Computed values

Calculations on ScMgPdGa (space group #216) with DFT (r2SCAN) yield an imaginary part of the interband dielectric function at 3 eV of 10 and an imaginary part of the interband dielectric function at 5 eV of 12.